DFT results

ZnTe (#216), substitutional Au on the Zn site (Au_Zn), each chemical potential set to the energy per atom of the pure element / hybrid DFT (HSE06) (remark: not checked against measurements) / formation energy with the Fermi level at midgap 1.15 eV / thermodynamically stable charge state at E_F = E_VBM + E_g/2 -1 e / formation energy in the 0 charge state with the Fermi level at the valence band maximum 1.90 eV / formation energy in the -1 charge state with the Fermi level at the valence band maximum 2.31 eV
amorphous In-Ga-O with In:Ga = 1:5, In atom (neighbours O at 2.06, 2.08, 2.09, 2.12 and 2.17 Å; nearest metal Ga at 3.13 Å; 4.52 Å from the defect) at an O vacancy (charge +1; the missing O was bonded to 3 Ga; nearest metals Ga at 1.7 Å, Ga at 2.7 Å, Ga at 2.7 Å, Ga at 3.2 Å and Ga at 3.3 Å) / LAK on r2SCAN geometries (remark: a learned potential made the glass; this form is never the stable one in HSE06) / s-projected atomic spin population (PAW sphere) 0.007 electrons / α minus β p-electron population in the atom's PAW sphere 0.004 electrons / d contribution to the atomic spin moment inside the PAW sphere 0.001 electrons